Simulation summary

hexagonal GaB5N6 in #189 | HSE06@PBE | theoretical band gap 5.23 eV
tetragonal PbTiO3 in P4mm | PBE+U (remark: doubtful: it relaxed to a cell whose proportions differ from the given one's by over 8%) | theoretical band gap 2.47 eV